Simulation summary

* amorphous SiO$_{2}$ with a surface concentration of 1.4 free –OH sites/nm², etch step (*O)Si(OH)3 + H2O(g) + H2O(g) → *OH + H2O(g) + Si(OH)4(g) (H2O breaking the last Si-O back bond, with a second H2O as the proton's relay; once the site has reacted with 2 H2O), at the silicon atom originally bound to oxygen at 1.62, 1.62, 1.63 and 1.64 Å, with the 1.64 Å bond being cleaved, 1.45 nm² slab model: HSE06-D3(BJ)//r2SCAN+rVV10 (remark: one patch of a glass that a learned potential made; one site of one small amorphous model; the surface is metastable, as it has a lower form) calculated HOMO–LUMO gap of the thin slab before the step, including surface states 6.78 eV, E$_{HOMO}$ − E$_{vac}$ of the slab before reaction -8.89 eV, pre-reaction lowest unoccupied energy level of the slab with respect to vacuum -2.11 eV, calculated thin-slab energy gap at the reaction saddle point, taking surface states into account 6.70 eV, calculated E$_{g}$ (thin slab with surface states, after the step, any gaseous product desorbed) 6.78 eV, E$_{HOMO}$ of the reacted slab (E$_{vac}$ = 0, any gas product removed) -8.38 eV